Relaxed structures from a DFT study of Al(N(CH3)2)(dmap) adsorbed on Al/Cu-terminated η2-CuAl(001) (axes b < c < a)

They can include metastable forms and reference structures, such as a clean host or a free molecule. Learned potentials proposed many of the starting structures, and made any amorphous part.

A slab (Al73C7Cu66H18N2O), relaxed in rev-vdW-DF2 with the first 96 atoms held:
167
Lattice="12.7364 0 0 -3.9308 11.6078 0 0 0 30" pbc="T T F"
Al 2.988 1.012 6
Al 9.356 1.012 6
Cu 0.957 2.48 6.026
Cu 7.325 2.48 6.026
Al 1.677 4.881 6
Al 8.045 4.881 6
Cu -0.354 6.35 6.026
Cu 6.015 6.35 6.026
Al 0.367 8.75 6
Al 6.735 8.75 6
Cu -1.664 10.219 6.026
Cu 4.704 10.219 6.026
Al 0.236 0.08 6.053
Al 6.604 0.08 6.053
Al -1.074 3.949 6.053
Al 5.294 3.949 6.053
Al -2.385 7.819 6.053
Al 3.984 7.819 6.053
Cu 3.058 3.192 7.314
Cu 9.426 3.192 7.314
Cu 1.748 7.061 7.314
Cu 8.116 7.061 7.314
Cu 0.438 10.931 7.314
Cu 6.806 10.931 7.314
Cu 5.284 1.789 7.399
Cu 11.652 1.789 7.399
Cu 3.973 5.659 7.399
Cu 10.341 5.659 7.399
Cu 2.663 9.528 7.399
Cu 9.031 9.528 7.399
Al 0.909 2.464 8.638
Al 7.277 2.464 8.638
Al -0.401 6.334 8.638
Al 5.967 6.334 8.638
Al -1.711 10.203 8.638
Al 4.657 10.203 8.638
Al 3.487 1.181 8.86
Al 9.855 1.181 8.86
Al 2.177 5.05 8.86
Al 8.545 5.05 8.86
Al 0.866 8.919 8.86
Al 7.235 8.919 8.86
Al 4.754 3.767 9.083
Al 11.123 3.767 9.083
Al 3.444 7.636 9.083
Al 9.812 7.636 9.083
Al 2.134 11.505 9.083
Al 8.502 11.505 9.083
Cu 1.69 0.572 10.321
Cu 8.059 0.572 10.321
Cu 0.38 4.442 10.321
Cu 6.748 4.442 10.321
Cu -0.93 8.311 10.321
Cu 5.438 8.311 10.321
Cu 2.605 3.039 10.406
Cu 8.974 3.039 10.406
Cu 1.295 6.908 10.406
Cu 7.663 6.908 10.406
Cu -0.015 10.777 10.406
Cu 6.353 10.777 10.406
Al 3.986 1.35 11.72
Al 10.354 1.35 11.72
Al 0.37 2.282 11.668
Al 6.738 2.282 11.668
Cu 4.707 3.75 11.694
Cu 11.075 3.75 11.694
Al 2.676 5.219 11.72
Al 9.044 5.219 11.72
Al -0.941 6.151 11.668
Al 5.427 6.151 11.668
Cu 3.397 7.62 11.694
Cu 9.765 7.62 11.694
Al 1.366 9.088 11.72
Al 7.734 9.088 11.72
Al -2.251 10.02 11.668
Al 4.117 10.02 11.668
Cu 2.086 11.489 11.694
Cu 8.455 11.489 11.694
Cu 1.75 0.593 12.982
Cu 8.119 0.593 12.982
Cu 0.44 4.462 12.982
Cu 6.808 4.462 12.982
Cu -0.87 8.331 12.982
Cu 5.498 8.331 12.982
Cu 2.666 3.059 13.067
Cu 9.034 3.059 13.067
Cu 1.355 6.928 13.067
Cu 7.723 6.928 13.067
Cu 0.045 10.798 13.067
Cu 6.413 10.798 13.067
Al 4.659 3.734 14.305
Al 11.028 3.734 14.305
Al 3.349 7.604 14.305
Al 9.717 7.604 14.305
Al 2.039 11.473 14.305
Al 8.407 11.473 14.305
Al 7.202 2.442 14.518
Al -0.479 6.301 14.53
Al 5.911 6.31 14.545
Al 4.603 10.17 14.54
Al 0.86 2.459 14.588
Al -1.761 10.185 14.55
Al 8.49 5.031 14.75
Al 3.45 1.144 14.753
Al 9.795 1.159 14.834
Al 2.102 5.058 14.766
Al 0.807 8.889 14.777
Al 7.168 8.891 14.768
Cu 5.453 1.837 16.082
Cu 11.782 1.922 16.143
Cu 4.12 5.703 16.066
Cu 10.491 5.712 16.082
Cu 2.819 9.58 16.073
Cu 9.186 9.569 16.064
Cu 1.212 0.434 16.154
Cu 7.613 0.41 16.161
Cu -0.099 4.264 16.222
Cu 6.26 4.276 16.161
Cu 4.961 8.14 16.154
Cu -1.4 8.161 16.17
Al 7.651 11.203 16.992
Al 3.961 3.489 17.143
Al 1.379 11.245 17.149
Al 7.775 2.634 17.227
Cu 8.343 5.032 17.237
Al 2.691 7.373 17.157
Al 9.034 7.38 17.15
Cu 3.339 1.114 17.253
Cu 2.023 4.987 17.273
Al 0.052 6.49 17.255
Al 6.353 6.466 17.33
Cu 7.05 8.844 17.281
Cu 0.712 8.872 17.298
Al -1.291 10.358 17.322
Cu 9.703 1.101 17.418
Al 5.035 10.311 17.36
Al 1.32 2.578 17.486
Al 10.366 3.66 17.456
Al 11.466 1.715 18.994
O 0.539 2.135 19.167
N 10.77 3.48 19.492
H -0.121 4.543 19.499
H -3.6 10.85 19.672
H -1.559 5.529 19.891
H 7.469 10.285 19.918
H 8.853 2.692 19.985
C -1.085 4.537 20.023
H 1.82 0.782 20.063
H 2.977 2.954 20.126
H 8.963 4.471 20.059
C 1.243 1.685 20.348
C 9.508 3.532 20.261
C 8.302 10.824 20.388
N 11.797 0.595 20.735
C 2.201 2.739 20.873
H 9.783 0.061 21.053
H 1.672 3.675 21.106
H -0.904 4.396 21.107
H 9.72 3.486 21.347
H 8.621 10.295 21.304
C 0.171 1.341 21.382
C 10.614 0.506 21.619
H -0.251 2.272 21.793
H 2.697 2.371 21.785
H 10.324 1.508 21.955
H 0.601 0.754 22.214
H 6.907 11.485 22.497

A slab (Al73C7Cu66H18N2O), relaxed in rev-vdW-DF2 with the first 96 atoms held:
167
Lattice="12.7364 0 0 -3.9308 11.6078 0 0 0 30" pbc="T T F"
Al 2.988 1.012 6
Al 9.356 1.012 6
Cu 0.957 2.48 6.026
Cu 7.325 2.48 6.026
Al 1.677 4.881 6
Al 8.045 4.881 6
Cu -0.354 6.35 6.026
Cu 6.015 6.35 6.026
Al 0.367 8.75 6
Al 6.735 8.75 6
Cu -1.664 10.219 6.026
Cu 4.704 10.219 6.026
Al 0.236 0.08 6.053
Al 6.604 0.08 6.053
Al -1.074 3.949 6.053
Al 5.294 3.949 6.053
Al -2.385 7.819 6.053
Al 3.984 7.819 6.053
Cu 3.058 3.192 7.314
Cu 9.426 3.192 7.314
Cu 1.748 7.061 7.314
Cu 8.116 7.061 7.314
Cu 0.438 10.931 7.314
Cu 6.806 10.931 7.314
Cu 5.284 1.789 7.399
Cu 11.652 1.789 7.399
Cu 3.973 5.659 7.399
Cu 10.341 5.659 7.399
Cu 2.663 9.528 7.399
Cu 9.031 9.528 7.399
Al 0.909 2.464 8.638
Al 7.277 2.464 8.638
Al -0.401 6.334 8.638
Al 5.967 6.334 8.638
Al -1.711 10.203 8.638
Al 4.657 10.203 8.638
Al 3.487 1.181 8.86
Al 9.855 1.181 8.86
Al 2.177 5.05 8.86
Al 8.545 5.05 8.86
Al 0.866 8.919 8.86
Al 7.235 8.919 8.86
Al 4.754 3.767 9.083
Al 11.123 3.767 9.083
Al 3.444 7.636 9.083
Al 9.812 7.636 9.083
Al 2.134 11.505 9.083
Al 8.502 11.505 9.083
Cu 1.69 0.572 10.321
Cu 8.059 0.572 10.321
Cu 0.38 4.442 10.321
Cu 6.748 4.442 10.321
Cu -0.93 8.311 10.321
Cu 5.438 8.311 10.321
Cu 2.605 3.039 10.406
Cu 8.974 3.039 10.406
Cu 1.295 6.908 10.406
Cu 7.663 6.908 10.406
Cu -0.015 10.777 10.406
Cu 6.353 10.777 10.406
Al 3.986 1.35 11.72
Al 10.354 1.35 11.72
Al 0.37 2.282 11.668
Al 6.738 2.282 11.668
Cu 4.707 3.75 11.694
Cu 11.075 3.75 11.694
Al 2.676 5.219 11.72
Al 9.044 5.219 11.72
Al -0.941 6.151 11.668
Al 5.427 6.151 11.668
Cu 3.397 7.62 11.694
Cu 9.765 7.62 11.694
Al 1.366 9.088 11.72
Al 7.734 9.088 11.72
Al -2.251 10.02 11.668
Al 4.117 10.02 11.668
Cu 2.086 11.489 11.694
Cu 8.455 11.489 11.694
Cu 1.75 0.593 12.982
Cu 8.119 0.593 12.982
Cu 0.44 4.462 12.982
Cu 6.808 4.462 12.982
Cu -0.87 8.331 12.982
Cu 5.498 8.331 12.982
Cu 2.666 3.059 13.067
Cu 9.034 3.059 13.067
Cu 1.355 6.928 13.067
Cu 7.723 6.928 13.067
Cu 0.045 10.798 13.067
Cu 6.413 10.798 13.067
Al 4.659 3.734 14.305
Al 11.028 3.734 14.305
Al 3.349 7.604 14.305
Al 9.717 7.604 14.305
Al 2.039 11.473 14.305
Al 8.407 11.473 14.305
Al 0.835 2.433 14.535
Al 7.217 2.443 14.523
Al 5.917 6.311 14.53
Al 4.607 10.187 14.535
Al -0.444 6.321 14.601
Al -1.769 10.18 14.557
Al 8.516 5.038 14.712
Al 0.821 8.939 14.743
Al 3.421 1.165 14.781
Al 9.809 1.168 14.778
Al 2.151 5 14.751
Al 7.19 8.904 14.764
Cu 7.613 0.419 16.148
Cu 5.447 1.833 16.061
Cu 11.795 1.896 16.131
Cu -0.064 4.29 16.118
Cu 6.282 4.276 16.134
Cu 4.15 5.715 16.059
Cu 10.487 5.707 16.12
Cu -1.373 8.148 16.131
Cu 4.983 8.159 16.149
Cu 9.204 9.538 16.121
Cu 2.837 9.587 16.06
Cu 1.227 0.408 16.156
Al 1.393 11.252 17.149
Al 7.755 11.255 17.139
Al 7.773 2.628 17.237
Al 4.035 3.505 17.161
Cu 8.381 4.995 17.171
Al 2.711 7.381 17.163
Cu 0.738 8.889 17.239
Cu 3.343 1.118 17.298
Cu 9.719 1.145 17.304
Al 1.365 2.618 17.265
Cu 2.08 4.98 17.252
Al 6.44 6.49 17.258
Cu 7.085 8.871 17.271
Al -1.288 10.328 17.328
Al 5.094 10.357 17.306
Al 0.11 6.473 17.409
Al 9.113 7.39 17.427
Al 10.45 3.571 17.498
Al -1.561 5.968 19.172
O 9.699 7.102 19.245
N 10.754 4.088 19.501
H 0.086 3.6 19.627
H 11.715 2.208 19.818
H 8.687 4.414 19.887
H 7.554 8.691 19.879
H -0.551 8.627 19.997
C -0.873 3.276 20.06
H -2.728 8.976 20.074
H 9.246 2.757 20.228
C 9.526 3.823 20.285
C 9.551 8.009 20.363
H 0.79 7.581 20.479
C 8.091 8.224 20.718
C -0.176 7.987 20.808
H 7.603 7.263 20.947
N -1.112 6.863 21.071
H -0.819 3.371 21.158
H 9.68 4.081 21.351
C -2.427 7.378 21.526
H 8.008 8.888 21.593
H 0.411 5.547 21.701
H -0.043 8.585 21.727
H 9.729 6.519 21.9
C -0.515 5.985 22.096
H -1.215 5.182 22.354
H -2.299 8.1 22.354
H -0.28 6.562 23.008

A slab (Al73C7Cu66H18N2O), relaxed in rev-vdW-DF2 with the first 96 atoms held:
167
Lattice="12.7364 0 0 -3.9308 11.6078 0 0 0 30" pbc="T T F"
Al 2.988 1.012 6
Al 9.356 1.012 6
Cu 0.957 2.48 6.026
Cu 7.325 2.48 6.026
Al 1.677 4.881 6
Al 8.045 4.881 6
Cu -0.354 6.35 6.026
Cu 6.015 6.35 6.026
Al 0.367 8.75 6
Al 6.735 8.75 6
Cu -1.664 10.219 6.026
Cu 4.704 10.219 6.026
Al 0.236 0.08 6.053
Al 6.604 0.08 6.053
Al -1.074 3.949 6.053
Al 5.294 3.949 6.053
Al -2.385 7.819 6.053
Al 3.984 7.819 6.053
Cu 3.058 3.192 7.314
Cu 9.426 3.192 7.314
Cu 1.748 7.061 7.314
Cu 8.116 7.061 7.314
Cu 0.438 10.931 7.314
Cu 6.806 10.931 7.314
Cu 5.284 1.789 7.399
Cu 11.652 1.789 7.399
Cu 3.973 5.659 7.399
Cu 10.341 5.659 7.399
Cu 2.663 9.528 7.399
Cu 9.031 9.528 7.399
Al 0.909 2.464 8.638
Al 7.277 2.464 8.638
Al -0.401 6.334 8.638
Al 5.967 6.334 8.638
Al -1.711 10.203 8.638
Al 4.657 10.203 8.638
Al 3.487 1.181 8.86
Al 9.855 1.181 8.86
Al 2.177 5.05 8.86
Al 8.545 5.05 8.86
Al 0.866 8.919 8.86
Al 7.235 8.919 8.86
Al 4.754 3.767 9.083
Al 11.123 3.767 9.083
Al 3.444 7.636 9.083
Al 9.812 7.636 9.083
Al 2.134 11.505 9.083
Al 8.502 11.505 9.083
Cu 1.69 0.572 10.321
Cu 8.059 0.572 10.321
Cu 0.38 4.442 10.321
Cu 6.748 4.442 10.321
Cu -0.93 8.311 10.321
Cu 5.438 8.311 10.321
Cu 2.605 3.039 10.406
Cu 8.974 3.039 10.406
Cu 1.295 6.908 10.406
Cu 7.663 6.908 10.406
Cu -0.015 10.777 10.406
Cu 6.353 10.777 10.406
Al 3.986 1.35 11.72
Al 10.354 1.35 11.72
Al 0.37 2.282 11.668
Al 6.738 2.282 11.668
Cu 4.707 3.75 11.694
Cu 11.075 3.75 11.694
Al 2.676 5.219 11.72
Al 9.044 5.219 11.72
Al -0.941 6.151 11.668
Al 5.427 6.151 11.668
Cu 3.397 7.62 11.694
Cu 9.765 7.62 11.694
Al 1.366 9.088 11.72
Al 7.734 9.088 11.72
Al -2.251 10.02 11.668
Al 4.117 10.02 11.668
Cu 2.086 11.489 11.694
Cu 8.455 11.489 11.694
Cu 1.75 0.593 12.982
Cu 8.119 0.593 12.982
Cu 0.44 4.462 12.982
Cu 6.808 4.462 12.982
Cu -0.87 8.331 12.982
Cu 5.498 8.331 12.982
Cu 2.666 3.059 13.067
Cu 9.034 3.059 13.067
Cu 1.355 6.928 13.067
Cu 7.723 6.928 13.067
Cu 0.045 10.798 13.067
Cu 6.413 10.798 13.067
Al 4.659 3.734 14.305
Al 11.028 3.734 14.305
Al 3.349 7.604 14.305
Al 9.717 7.604 14.305
Al 2.039 11.473 14.305
Al 8.407 11.473 14.305
Al 0.847 2.441 14.539
Al 7.22 2.45 14.539
Al 5.907 6.313 14.536
Al 4.603 10.181 14.547
Al -0.465 6.319 14.565
Al -1.708 10.182 14.648
Al 0.828 8.884 14.736
Al 7.188 8.899 14.736
Al 3.422 1.205 14.761
Al 9.789 1.16 14.783
Al 2.125 5.014 14.754
Al 8.498 5.038 14.762
Cu 11.802 1.848 16.074
Cu 5.436 1.855 16.059
Cu 4.127 5.711 16.059
Cu 10.48 5.753 16.126
Cu 9.182 9.545 16.08
Cu 2.815 9.588 16.068
Cu 1.221 0.413 16.163
Cu 7.581 0.421 16.168
Cu -0.091 4.291 16.152
Cu 6.282 4.291 16.152
Cu -1.419 8.124 16.222
Cu 4.942 8.147 16.166
Al 10.358 3.521 17.145
Al 2.643 7.364 17.138
Al 1.312 11.246 17.096
Al 7.724 11.242 17.108
Al 4.008 3.52 17.16
Cu 0.691 8.87 17.215
Cu 7.044 8.877 17.212
Cu 9.688 1.134 17.305
Cu 3.329 1.155 17.283
Al 1.33 2.613 17.306
Al 7.691 2.618 17.312
Cu 2.035 4.984 17.259
Cu 8.383 5.003 17.26
Al 6.437 6.498 17.265
Al 5.055 10.349 17.32
Al 0.013 6.399 17.433
Al 9.103 7.43 17.477
Al -1.379 10.427 17.557
Al -1.31 8.368 19.091
O -0.499 6.675 19.247
N 9.601 7.754 19.461
H 8.942 9.773 19.622
H 10.016 5.693 19.802
H 7.651 8.557 19.84
H 1.544 8.882 19.948
H 0.605 4.312 19.982
C 8.713 8.785 20.048
H 1.399 6.641 20.072
H 8.34 6.183 20.16
C 9.397 6.498 20.218
H 0.735 10.423 20.286
C 0.357 6.415 20.379
C 0.949 9.426 20.694
C 0.269 4.961 20.804
N -0.336 8.723 20.946
H -0.765 4.692 21.068
H 8.842 8.828 21.145
H 9.648 6.638 21.288
H -1.405 10.483 21.396
C -0.09 7.362 21.491
H 1.514 9.517 21.638
H 0.919 4.777 21.673
H -1.04 6.998 21.912
C -1.137 9.536 21.885
H -2.054 8.999 22.154
H 0.659 7.397 22.304
H -0.56 9.748 22.802

A slab (Al73C7Cu66H18N2O), relaxed in rev-vdW-DF2 with the first 96 atoms held:
167
Lattice="12.7364 0 0 -3.9308 11.6078 0 0 0 30" pbc="T T F"
Al 2.988 1.012 6
Al 9.356 1.012 6
Cu 0.957 2.48 6.026
Cu 7.325 2.48 6.026
Al 1.677 4.881 6
Al 8.045 4.881 6
Cu -0.354 6.35 6.026
Cu 6.015 6.35 6.026
Al 0.367 8.75 6
Al 6.735 8.75 6
Cu -1.664 10.219 6.026
Cu 4.704 10.219 6.026
Al 0.236 0.08 6.053
Al 6.604 0.08 6.053
Al -1.074 3.949 6.053
Al 5.294 3.949 6.053
Al -2.385 7.819 6.053
Al 3.984 7.819 6.053
Cu 3.058 3.192 7.314
Cu 9.426 3.192 7.314
Cu 1.748 7.061 7.314
Cu 8.116 7.061 7.314
Cu 0.438 10.931 7.314
Cu 6.806 10.931 7.314
Cu 5.284 1.789 7.399
Cu 11.652 1.789 7.399
Cu 3.973 5.659 7.399
Cu 10.341 5.659 7.399
Cu 2.663 9.528 7.399
Cu 9.031 9.528 7.399
Al 0.909 2.464 8.638
Al 7.277 2.464 8.638
Al -0.401 6.334 8.638
Al 5.967 6.334 8.638
Al -1.711 10.203 8.638
Al 4.657 10.203 8.638
Al 3.487 1.181 8.86
Al 9.855 1.181 8.86
Al 2.177 5.05 8.86
Al 8.545 5.05 8.86
Al 0.866 8.919 8.86
Al 7.235 8.919 8.86
Al 4.754 3.767 9.083
Al 11.123 3.767 9.083
Al 3.444 7.636 9.083
Al 9.812 7.636 9.083
Al 2.134 11.505 9.083
Al 8.502 11.505 9.083
Cu 1.69 0.572 10.321
Cu 8.059 0.572 10.321
Cu 0.38 4.442 10.321
Cu 6.748 4.442 10.321
Cu -0.93 8.311 10.321
Cu 5.438 8.311 10.321
Cu 2.605 3.039 10.406
Cu 8.974 3.039 10.406
Cu 1.295 6.908 10.406
Cu 7.663 6.908 10.406
Cu -0.015 10.777 10.406
Cu 6.353 10.777 10.406
Al 3.986 1.35 11.72
Al 10.354 1.35 11.72
Al 0.37 2.282 11.668
Al 6.738 2.282 11.668
Cu 4.707 3.75 11.694
Cu 11.075 3.75 11.694
Al 2.676 5.219 11.72
Al 9.044 5.219 11.72
Al -0.941 6.151 11.668
Al 5.427 6.151 11.668
Cu 3.397 7.62 11.694
Cu 9.765 7.62 11.694
Al 1.366 9.088 11.72
Al 7.734 9.088 11.72
Al -2.251 10.02 11.668
Al 4.117 10.02 11.668
Cu 2.086 11.489 11.694
Cu 8.455 11.489 11.694
Cu 1.75 0.593 12.982
Cu 8.119 0.593 12.982
Cu 0.44 4.462 12.982
Cu 6.808 4.462 12.982
Cu -0.87 8.331 12.982
Cu 5.498 8.331 12.982
Cu 2.666 3.059 13.067
Cu 9.034 3.059 13.067
Cu 1.355 6.928 13.067
Cu 7.723 6.928 13.067
Cu 0.045 10.798 13.067
Cu 6.413 10.798 13.067
Al 4.659 3.734 14.305
Al 11.028 3.734 14.305
Al 3.349 7.604 14.305
Al 9.717 7.604 14.305
Al 2.039 11.473 14.305
Al 8.407 11.473 14.305
Al 4.603 10.182 14.548
Al 0.849 2.434 14.556
Al 7.212 2.438 14.55
Al -0.442 6.304 14.562
Al 5.908 6.314 14.558
Al -1.76 10.206 14.576
Al 0.825 8.909 14.736
Al 3.415 1.179 14.768
Al 9.779 1.16 14.786
Al 2.111 5.003 14.785
Al 8.476 5.023 14.779
Al 7.17 8.899 14.779
Cu 2.816 9.584 16.033
Cu 5.423 1.833 16.08
Cu 11.796 1.829 16.074
Cu 4.114 5.696 16.077
Cu 10.496 5.704 16.07
Cu -1.398 8.154 16.146
Cu 9.188 9.576 16.097
Cu 1.202 0.383 16.227
Cu 7.572 0.406 16.186
Cu -0.11 4.28 16.201
Cu 6.262 4.271 16.177
Cu 4.941 8.137 16.188
Al 3.954 3.491 17.142
Al 10.322 3.488 17.116
Al 2.608 7.35 17.093
Al 8.989 7.342 17.058
Al 7.707 11.232 17.146
Cu 0.729 8.886 17.209
Al 1.327 11.229 17.161
Cu 3.308 1.093 17.275
Cu 9.677 1.115 17.308
Al 1.317 2.598 17.331
Al 7.671 2.593 17.341
Cu 1.981 4.997 17.315
Cu 8.364 4.979 17.298
Al 6.354 6.458 17.347
Cu 7.046 8.853 17.288
Al 5.048 10.332 17.339
Al -0.085 6.429 17.463
Al -1.405 10.296 17.529
O -0.643 6.806 19.297
Al -0.069 8.581 19.323
H 9.737 8.22 19.54
N -1.566 9.793 19.604
H 9.039 9.836 19.792
H 11.003 4.39 19.91
H 2.173 6.775 20.037
C -2.838 9.187 20.04
H 1.815 0.182 20.112
H -0.367 11.478 20.116
H 0.52 5.348 20.193
C -0.363 5.971 20.44
C -1.346 11.041 20.367
H 2.816 8.377 20.468
C -1.542 5.069 20.753
C 2.202 7.54 20.826
H 10.283 5.663 20.924
N 0.829 8.037 21.123
H -2.837 9.017 21.135
H -1.398 10.856 21.456
H -1.337 4.456 21.645
C -0.044 6.921 21.594
H 2.646 7.112 21.741
H 1.475 9.954 21.731
H -0.98 7.374 21.961
C 0.915 9.103 22.144
H 0.438 6.387 22.433
H -0.093 9.435 22.42
H 1.434 8.732 23.044
